Calculated properties

rock salt NbC (Fm-3m), (001)-plane biaxial strain: -2.4%; DFT (LDA) (remark: without LO-TO splitting); ω<sub>max</sub>(Γ) 632 cm-1 [measured: unstrained NbC (Fm-3m): zone-centre TO phonon 17 THz (zone-centre optical mode, TO and LO not distinguished)]